At the r²SCAN level, the carbon interstitial (C_{i}) in AlN (aluminum nitride) (total magnetic moment 2 μB for q = 0 and 1 μB for q = -1, metastable configuration at q = 0) (remark: the spin is unsure) shows a mass-weighted displacement ΔQ between the charge states (0/-1) of 1.84 amu^½ Å and a largest displacement of an atom between the charge states (0/-1) of 0.28 Å.
According to ωB97M-V//ωB97X-D3(BJ), the gas-phase dissociation Zr(GeH3)Cl3⁻ → ZrCl3⁻ + GeH3 (remark: not checked against measurements; a ground state's spin is unsure) has a dissociation energy at 0 K of 2.78 eV.
According to RPBE, P at the Σ3 (111)[1-10] symmetric tilt grain boundary of bcc W (solute coverage of one atom per 0.70 nm²) (remark: only its sign in r2SCAN was checked against measurements) has a Rice-Wang change in the work of separation per solute atom (negative if embrittling) (solute at its most stable site on either fracture surface) of -0.90 eV.
According to ωB97X-D3(BJ), the gas-phase ligand exchange Nb((CH3)3CN)(N(CH3)2)3 + BH3 → NbH((CH3)3CN)(N(CH3)2)2 + BH2N(CH3)2 has a reaction entropy at 298 K and 1 bar of 35.0 J/(mol K) and a zero-point contribution to the reaction enthalpy of 9.0 kJ/mol.
At the LAK ΔSCF on r²SCAN geometries level, a Ga atom (with a share of the trapped electrons; neighbours O at 1.88, 2.01 and 2.04 Å; nearest metal Ga at 2.52 Å; 1.55 Å from the defect) at an O vacancy (charge 0; the missing O was bonded to 3 Ga; nearest metals Ga at 1.5 Å, Ga at 1.7 Å, Ga at 2.6 Å, Ga at 3.4 Å and Zn at 3.4 Å) in amorphous InGaZnO_x (In/Ga/Zn molar ratio 1/2/1) (remark: not checked against measurements; a learned potential made the glass) shows a core-level Ga 2p binding-energy shift (relative to its element's mean in the defect-free film) of 0.03 eV.
According to r²SCAN with semicore states, a Zn atom (bonded to 4 O at 1.94 to 2.03 Å) in amorphous InGaZnO_x (In/Ga/Zn molar ratio 3/2/1) (pristine, quenched model 1) (remark: such values missed their lab check; a learned potential made the glass) has a quadrupole coupling C_Q of ⁶⁷Zn of 18.8 MHz.
According to r²SCAN+rVV10, ZnMe2 adsorbed on bare Ru(0001) (coverage 0.99 × 10¹⁴ cm⁻², molecular state) (remark: at best metastable, as a reacted form is lower in r2SCAN+rVV10) has a net Bader charge on the adsorbate of 0.00 e and a work function change on adsorption of -0.73 eV.
At the r²SCAN level, Sc-substituted m-phase ZrO2 (P21/c) with a Sc cation fraction of 6.25% and a compensating O-vacancy fraction of 1.56% (+1% biaxial strain relative to the polar phase's (001) plane, lowest-energy orientation for this phase, one Zr30Sc2O63 SQS cell) (remark: not checked against measurements) shows a mean static permittivity (at fixed strain) of 20.6, a static permittivity normal to the film (at fixed strain, with its long axis along the film's normal and its twofold axis in the film's plane) of 17.3, a mean optical permittivity of 4.83, a lowest principal static permittivity (at fixed strain) of 17.1, a middle principal static permittivity (at fixed strain) of 22.2 and a highest principal static permittivity (at fixed strain) of 22.4.
According to r²SCAN, wurtzite Al0.67Sc0.33N with Ga on 16.7% of the cation sites (stress-free, one quasi-random Al24Sc16Ga8N48 cell, uniform polarization reversal through the layered hexagonal structure) (remark: not checked against measurements) has a switching barrier of 131.6 meV per formula unit and an energy of the reversed state relative to the start, with the dopants left in place of 1.9 meV per formula unit.
At the transition-state theory on r²SCAN+rVV10 level, the reaction O-[C3H9Si]* + HfCl4 → O-HfCl3* + [C3H9Si]Cl at a full inhibitor layer of (dimethylamino)trimethylsilane (bound by SiMe3(NMe2) + H* → SiC3H9* + C2H7N; 2.0 per nm²) on β-Si3N4(0001) with 6.0 OH and 6.0 NH per nm² (1.50 nm² cell, gas at 10 Pa) (remark: not checked against measurements; the slab has a lower form; with estimated vibrations) shows a log10 of the net rate per site in s⁻¹, ignoring competing reactions (150 °C) of -19.4, a log10 of the net rate per site in s⁻¹, ignoring competing reactions (250 °C) of -15.9 and a log10 of the net rate per site in s⁻¹, ignoring competing reactions (350 °C) of -13.5.
According to r²SCAN + T-matrix and Boltzmann transport, an aluminum-on-gallium substitution (Al_{Ga}) in rhombohedral ZnInGaO4 (indium gallium zinc oxide) [No. 160] (ordered structure, neutral defect, directionally averaged) (remark: this method missed its lab check; the real, disordered material conducts heat much less well) has a lattice thermal conductivity at 300 K (1e17 defects/cm³) of 24.8 W/(m K), a lattice thermal conductivity at 300 K (1e18 defects/cm³) of 24.8 W/(m K), a lattice thermal conductivity at 300 K (1e19 defects/cm³) of 24.7 W/(m K), a lattice thermal conductivity at 300 K (1e20 defects/cm³) of 24.0 W/(m K) and a lattice thermal conductivity at 300 K (1e21 defects/cm³) of 20.4 W/(m K).
At the GGA-PBEsol level, a 3-atom Ni cluster on α-cristobalite SiO2(101) with 4.9 single silanols per nm² (unreacted with the surface) (remark: the same calculation in r2SCAN+rVV10 missed its lab check; rests on an intact structure that is metastable against reacting with the surface; the flat form isn't level) shows an energy of the heaped or upright form less the flat-lying form of 0.06 eV.
At the rev-vdW-DF2//r²SCAN+rVV10 level, the reaction O-H* + TiCl4 → O-TiCl3* + HCl at a full inhibitor layer of butanethiol (bound by BuSH + OH* → C4H9S* + H2O; 2.7 per nm²), less one molecule per cell, on amorphous TiO2 with 4.1×10¹⁴ OH/cm² (1.46 nm² supercell) (remark: not checked against measurements; a higher saddle may lie on the way; an unconfirmed saddle; one patch of a glass that a learned potential made) shows a transition-state energy (relative to the separated reactants) of -0.46 eV, an activation barrier (from the adsorbed state) of 0.79 eV and a shift of the transition-state energy by the inhibitor (inhibited less uninhibited surface, each at its best site) of 0.34 eV.
At the B2GP-PLYP-D3(BJ)//ωB97X-D3(BJ) level, the dissociation of SiBr2I into SiBr2 and I in the gas phase (remark: not checked against measurements) shows a bond dissociation energy at 0 K of 1.51 eV.
According to HISS, N on O's site in amorphous In2O3 (at an O site originally bonded to In at 2.09 Å, In at 2.14 Å, In at 2.21 Å, In at 2.27 Å, Fermi level at the conduction band minimum, against ½N2 and ½O2) (remark: a learned potential made the glass; not checked against measurements, and a related check on crystals missed; one site in one model) has a formation energy (charge +1) of 5.72 eV and a formation energy (charge -1) of 4.22 eV.
According to HSE06, Ti_Mo–V_Se complex in free-standing monolayer 2H-MoSe2 (remark: the spin is unsure; such sites, shapes and spins missed their lab check) has a net spin moment (charge +1) of 1 μB and a net spin moment (charge 0) of 2 μB.
According to r²SCAN+rVV10//rev-vdW-DF2, the reaction CH3CHCH* → CH3CCH* + H* on Si-terminated NbSi2(10-12) (remark: the same calculation in rev-vdW-DF2 missed its lab check) has an activation barrier from the adsorbed reactant of 0.66 eV.
According to HISS, a rhodium-on-aluminum substitution (Rh_{Al}) in sapphire (alumina) (total spin moment of 2 μB in the -2 charge state and 1 μB in the -3 charge state) (remark: one charge is never the lowest (negative U); a lower electronic state was found; one vibration describes it poorly; such barriers missed their lab check, and real ones can be far lower) has a classical capture barrier from the configuration-coordinate curves (electron capture at charge -2) of 0.76 eV and a Marcus capture barrier (electron capture at charge -2) of 0.39 eV.
At the HSE06 on r²SCAN geometries level, an O atom (bonded to 1 In, 2 Ga and 1 Zn at 1.85 to 2.25 Å) in amorphous InGaZnO_x (In/Ga/Zn molar ratio 2/1/2) (pristine, quenched model 2) (remark: such values missed their lab check; a learned potential made the glass) shows a quadrupole coupling C_Q of ¹⁷O of 3.21 MHz.
According to r²SCAN, a Zn atom (neighbours O at 1.90, 1.99, 2.00 and 2.11 Å; nearest metal Ga at 2.82 Å; 5.11 Å from the defect) at an O vacancy (charge +1; the missing O was bonded to 1 In, 1 Ga and 1 Zn; nearest metals In at 1.9 Å, Zn at 2.3 Å, Ga at 2.6 Å, In at 3.0 Å and In at 3.2 Å) in amorphous In-Ga-Zn oxide (In:Ga:Zn = 2:3:1) (remark: a learned potential made the glass; this form is never the stable one in HSE06) has a net s spin on the atom (in its PAW sphere) of 0.003 electrons, a net p spin on the atom (in its PAW sphere) of 0.001 electrons and a net d spin on the atom (in its PAW sphere) of 0.001 electrons.
At the rev-vdW-DF2 level, a 2-atom Au cluster on a free monolayer of MoS2, with one top S in 16 missing (unreacted with the surface) (remark: the same calculation in r2SCAN+rVV10 missed its lab check; only one of the forms has an atom in the vacancy) shows an energy of the heaped or upright form less the flat-lying form of -1.94 eV.
At the ωB97X-D3(BJ) level, the transition state of the gas-phase reaction Hf(MeCp)2(CH3)2 + cyclo[NHSiH2NHSiH2] → Hf(cyclo[NSiH2NHSiH2])(MeCp)2(CH3) + CH4 (singlet path; second reactant: a molecular model of a silazane ring of two Si; surface modeled: silicon nitride) shows a H-C distance (forming bond) of 1.46 Å and a H-C Mayer bond order (forming bond) of 0.42.
At the B2GP-PLYP-D3(BJ)//ωB97X-D3(BJ) level, the F-loss channel forming CHFBr⁻ in DEA to gaseous CHF2Br (remark: not checked against measurements) shows a thermochemical threshold energy at 0 K of 3.65 eV.
At the RPBE on rescaled r²SCAN geometries level, interstitial Br in Mo [Im-3m] (most stable site, Br taken from HBr with release of H2) (remark: not checked against measurements; the small cell strains the interstitial, raising its energy) shows a solution energy (without zero-point energy) of 8.97 eV and a solution energy (with zero-point energy from r2SCAN) of 9.00 eV.